DFT results

Within HSE06 hybrid DFT, bromine in an interstitial position in melt-quenched amorphous TiO2 (mean of the individual site values) (remark: this method failed its lab check; a learned potential made the glass) is found to have a U_eff (q = 0) of -1.31 eV. Antimony replacing silicon in melt-quenched amorphous ZrSiO4 (mean of the individual site values) was studied in HSE06 hybrid DFT (remark: this method failed its lab check; a learned potential made the glass), where its U_eff (q = 0) equals -1.07 eV. Carbon in an interstitial position in melt-quenched amorphous SrTiO3 (mean of the individual site values) was studied in HSE06 hybrid DFT (remark: this method failed its lab check; a learned potential made the glass; only 2 of 6 sites gave a value), where its U_eff (q = -2) equals 0.88 eV and its U_eff (q = -3) equals -1.23 eV. Within HSE06 hybrid DFT, interstitial Cu in amorphous HfSiO4 (mean over sites) (remark: this method failed its lab check; a learned potential made the glass) is found to have a U_eff (q = +1) of 3.45 eV and a U_eff (q = 0) of -0.90 eV.